[PBEsol] Cd3PbSeTe3 in P3m1, #156: ρ_calc = 5.950 g cm⁻³, avg. NN distance rNN = 2.791 Å, unit-cell parameter a = 4.519 Å, unit cell dimension c = 15.88 Å, ⟨d⟩ from the Pb site to its 4 NNs = 3.113 Å